Calculated properties

LaBi10CuTa4O28 in P1, No. 1 by HSEsol -> magnetic moment 0.00 μB per atom
Sc2Rh3Hg2 in I4/mmm, No. 139 by DFT-r2SCAN -> magnetic moment 0.00 μB per atom
Pt12Ge5 in I4/m, No. 87 by DFT-r2SCAN -> magnetic moment 0.00 μB per atom
V5Se8 in P-1, No. 2 by DFT-PBEsol -> magnetic moment 0.00 μB per atom
TaV3SiTe4 in Ama2, No. 40 by DFT-PBEsol -> magnetic moment 0.00 μB per atom
Sr3Fe2MoO9 in C2/m, No. 12 by r2SCAN+U -> magnetic moment 0.00 μB per atom
Hf5Ru8In5 in C2/m by DFT-r2SCAN -> magnetic moment 0.00 μB per atom
Nb4KrF22 in P1, No. 1 by r2SCAN+rVV10 -> magnetic moment 0.00 μB per atom
SrY3Si8CN13 in P3, No. 143 by r2SCAN0 -> magnetic moment 0.00 μB per atom
Sr7CrTa4V4O24 in P2/c by r2SCAN+U (remark: the magnetic order is undecided) -> magnetic moment 0.05 μB per atom
Mg2SbBr4 in R-3m, No. 166 by vdW-DF3-opt2 -> magnetic moment 0.00 μB per atom
TiSb2O6(OH)2 in C2/m, No. 12 by r2SCAN+rVV10 -> magnetic moment 0.00 μB per atom